{"formula": "BiInSe3", "sg": "R3m", "xc": "HSE06", "calculated least direct gap [eV]": 1.27}